At the r2SCAN+D3(BJ) level, the (001) surface of Ag3Al [C2/c, no. 15] (thickness t = 7.0 Å) shows a work function of 4.65 eV.
According to DFT-PBEsol, Fr2Ni3Te4 [Fmmm] has a mean atomic volume of 31.1 Å3/atom.